Q: What does r²SCAN+rVV10 give for the reaction La-O + CH3OH → La-OCH3 + H-O of one molecule with one La-O bond in amorphous phase of La₂Si₂O₇ (for cleavage of one typical La–O bond of length 2.64 Å, La center bound to 8 O, departing O bound to 1 Si and 3 La, angles at O of 94°, 98° and 113° to the bond) (remark: a learned potential made the glass; other bonds change too)?
A: The ZPVE contribution to the reactant-complex energy (w.r.t. the infinitely separated molecule and glass) is 0.12 eV, the zero-point energy correction to the transition-state energy relative to the free gas and the empty glass is 0.08 eV and the ZPE correction to ΔE_rxn (relative to the separated gas molecule and glass) is 0.12 eV.

Q: What does r²SCAN+rVV10 give for the reaction Ge-Se + H2O → Ge-OH + H-Se of one molecule with one Ge-Se bond in amorphous phase of GeSe₂ (local geometry of one site selected for a low transition state: Ge–Se 2.34 Å, Ge–Se–Ge 103°, 4 Se nearest neighbours at the attacked Ge, 2 Ge at the leaving Se) (remark: a learned potential made the glass)?
A: The ZPVE contribution to the reactant-complex energy (w.r.t. the infinitely separated molecule and glass) is 0.08 eV and the ZPE correction to ΔE_rxn (relative to the separated gas molecule and glass) is -0.02 eV.

Q: What does r²SCAN+rVV10 give for the reaction B-O + H2 → B-H + H-O of one molecule with one B-O bond in borosilicate glass (Si₃₀B₈O₇₂ model, Si:B = 15:4) (one typical scissile bond of 1.36 Å, first coordination shell of the attacked B: 3 O, of the leaving O: 1 B and 1 Si subtending 125°) (remark: the glass is a bond-switching model)?
A: The ZPVE contribution to the reactant-complex energy (w.r.t. the infinitely separated molecule and glass) is 0.03 eV.

Task: estimate the r²SCAN+rVV10 result for the reaction Si-C + CH3OH → Si-OCH3 + H-C of one molecule with one Si-C bond in OSG (SiCOH) with a Si-CH₂-Si to Si-O-Si ratio of 1:3 (Si₃₂C₁₆O₄₈H₃₂ cell) (scission of a representative 1.85 Å bond, with 2 O and 2 C around the attacked silicon and 2 H and 2 Si around the leaving carbon, whose other bonds lie 109°, 109° and 110° from it) (remark: the glass is a bond-switching model).
Answer: ZPVE contribution to the reactant-complex energy (w.r.t. the infinitely separated molecule and glass) 0.10 eV, zero-point energy correction to the transition-state energy relative to the free gas and the empty glass -0.04 eV and ZPE correction to ΔE_rxn (relative to the separated gas molecule and glass) 0.11 eV

Task: estimate the r²SCAN+rVV10 result for the reaction Se-Se + H2O → Se-OH + H-Se of one molecule with one Se-Se bond in amorphous phase of As₂Se₃ (d(Se–Se) = 2.37 Å for a single typical bond, attacked Se: 1 Se, 1 As, leaving Se: 1 Se, 1 As, 101° to the bond) (remark: a learned potential made the glass).
Answer: ZPVE contribution to the reactant-complex energy (w.r.t. the infinitely separated molecule and glass) 0.07 eV, zero-point energy correction to the transition-state energy relative to the free gas and the empty glass -0.06 eV and ZPE correction to ΔE_rxn (relative to the separated gas molecule and glass) -0.01 eV

Q: What does r²SCAN+rVV10 give for the reaction Si-H + HBr → Si-Br + H2 of one molecule with one Si-H bond in non-crystalline SiC hydrogenated to 42 at.% H (cell formula Si₄₀C₄₄H₆₀) (at one Si–H bond of length 1.49 Å chosen for an energetically low product, with nearest neighbours 1 H and 3 C for the attacked atom and 1 Si for the leaving atom) (remark: the glass is a bond-switching model)?
A: The ZPVE contribution to the reactant-complex energy (w.r.t. the infinitely separated molecule and glass) is 0.04 eV, the zero-point energy correction to the transition-state energy relative to the free gas and the empty glass is 0.01 eV and the ZPE correction to the reaction energy (relative to the free gas and the empty glass, by-product removed to the gas phase) is -0.09 eV.

Task: estimate the r²SCAN+rVV10 result for the reaction Ge-Se + NH3 → Ge-NH2 + H-Se of one molecule with one Ge-Se bond in amorphous GeSe (at one 2.4 Å bond picked as typical, with the attacked Ge bonded to 4 Se, and the leaving Se to 2 Ge at an angle of 98° to the bond) (remark: a learned potential made the glass; other bonds change too).
Answer: ZPVE contribution to the reactant-complex energy (w.r.t. the infinitely separated molecule and glass) 0.12 eV

Task: estimate the r²SCAN+rVV10 result for the reaction Si-OH + HBr → Si-Br + H2O of one molecule with one Si-OH bond in amorphous SiO2 with one OH group to six Si (modelled as Si36O75H6) (at one 1.61 Å bond picked as typical, with the attacked Si bonded to 4 O, and the leaving O to 1 H and 1 Si at an angle of 120° to the bond) (remark: the glass is a bond-switching model).
Answer: ZPVE contribution to the reactant-complex energy (w.r.t. the infinitely separated molecule and glass) 0.07 eV and ZPE correction to the reaction energy (relative to the free gas and the empty glass, by-product removed to the gas phase) 0.05 eV

Task: estimate the r²SCAN+rVV10 result for the reaction C=C + HBr → C(Br)-CH of one molecule with one C=C bond in hydrogen-containing amorphous carbon (36 at.% H, cell formula C₉₆H₅₄) (at one 1.35 Å bond picked for a low transition state, with the attacked C bonded to 1 H and 2 C, and the double bond's other C to 1 H and 2 C at angles of 118° and 125° to the bond) (remark: the glass is a bond-switching model; the molecule is no longer intact at the start).
Answer: ZPVE contribution to the reactant-complex energy (w.r.t. the infinitely separated molecule and glass) 0.15 eV

Task: estimate the r²SCAN+rVV10 result for the reaction Si-O + H2O → Si-OH + H-O of one molecule with one Si-O bond in amorphous TiSi2O6 (at one 1.66 Å bond picked for a low transition state, with the attacked Si bonded to 4 O, and the leaving O to 1 Si and 1 Ti at an angle of 142° to the bond) (remark: a learned potential made the glass; other bonds change too; counted from a lower form of the glass).
Answer: ZPVE contribution to the reactant-complex energy (w.r.t. the infinitely separated molecule and glass) 0.12 eV and ZPE correction to ΔE_rxn (relative to the separated gas molecule and glass) 0.10 eV

Task: estimate the r²SCAN+rVV10 result for the reaction Si-O + H2S → Si-SH + H-O of one molecule with one Si-O bond in p-OSG (SiCOH) with 2 CH3 per 3 Si (cell composition Si₂₇C₁₈O₄₅H₅₄) (local geometry of one site selected for a low transition state: Si–O 1.61 Å, Si–O–Si 146°, 4 O nearest neighbours at the attacked Si, 2 Si at the leaving O) (remark: the glass is a bond-switching model).
Answer: ZPVE contribution to the reactant-complex energy (w.r.t. the infinitely separated molecule and glass) 0.04 eV and ZPE correction to ΔE_rxn (relative to the separated gas molecule and glass) 0.13 eV

Task: estimate the r²SCAN+rVV10 result for the reaction Al-O + NH3 → Al-NH2 + H-O of one molecule with one Al-O bond in amorphous phase of Al₂SiO₅ (for a single typical 1.8 Å bond, target Al 4-fold coordinated by O, leaving O attached to 1 Si and 2 Al at 92° and 138° to the bond) (remark: a learned potential made the glass; other bonds change too).
Answer: ZPVE contribution to the reactant-complex energy (w.r.t. the infinitely separated molecule and glass) 0.15 eV and ZPE correction to ΔE_rxn (relative to the separated gas molecule and glass) 0.13 eV

Task: estimate the r²SCAN+rVV10 result for the reaction Si-O + H2 → Si-H + H-O of one molecule with one Si-O bond in amorphous phase of Zn₂SiO₄ (breaking one 1.65 Å bond picked to give a low-energy product, where the target Si has 4 bonds to O and the outgoing O has 1 to Si and 2 to Zn, the breaking one meeting the others at 91° and 111°) (remark: a learned potential made the glass).
Answer: ZPVE contribution to the reactant-complex energy (w.r.t. the infinitely separated molecule and glass) 0.13 eV

Q: What does r²SCAN+rVV10 give for the reaction Si-C + H2S → Si-SH + H-C of one molecule with one Si-C bond in amorphous SiOCN with 11% H (modelled as Si40O40N18C10H14) (at one 1.88 Å bond picked as typical, with the attacked Si bonded to 2 O, 1 N and 1 C, and the leaving C to 2 H and 2 Si at angles of 106°, 106° and 129° to the bond) (remark: the glass is a bond-switching model)?
A: The ZPVE contribution to the reactant-complex energy (w.r.t. the infinitely separated molecule and glass) is 0.11 eV, the zero-point energy correction to the transition-state energy relative to the free gas and the empty glass is -0.01 eV and the ZPE correction to ΔE_rxn (relative to the separated gas molecule and glass) is 0.20 eV.

Q: What does r²SCAN+rVV10 give for the reaction Sn-O + H2O → Sn-OH + H-O of one molecule with one Sn-O bond in amorphous phase of SnO₂ (one representative bond, d(Sn–O) = 2.04 Å, forming ∠Sn–O–Sn = 109° and 133°, attacked Sn bound to 7 O, leaving O to 3 Sn) (remark: a learned potential made the glass; other bonds change too)?
A: The ZPVE contribution to the reactant-complex energy (w.r.t. the infinitely separated molecule and glass) is 0.13 eV and the ZPE correction to ΔE_rxn (relative to the separated gas molecule and glass) is 0.16 eV.

Q: What does r²SCAN+rVV10 give for the reaction La-O + H2 → La-H + H-O of one molecule with one La-O bond in amorphous LaAlO3 (at one 2.68 Å bond picked as typical, with the attacked La bonded to 6 O, and the leaving O to 1 Al and 3 La at angles of 92°, 100° and 141° to the bond) (remark: a learned potential made the glass; other bonds change too)?
A: The ZPVE contribution to the reactant-complex energy (w.r.t. the infinitely separated molecule and glass) is 0.20 eV.